Computed values

Crystal & Symmetry & Theory & Result \\
\hline
NaGaS$_2$ & C2 & r²SCAN+rVV10 & heat of formation -1.1 eV atom⁻¹ \\
HfTiMn$_2$FeSi & Cmc2$_1$ & DFT-r2SCAN & bulk modulus B$_0$ 119 GPa \\
CsScTe$_2$ & R-3m & r²SCAN+rVV10 & shear elastic modulus 20 GPa; E 50 GPa \\
Zr$_4$MoC$_5$ & I4/m & DFT-r2SCAN & heat of formation -0.8 eV atom⁻¹ \\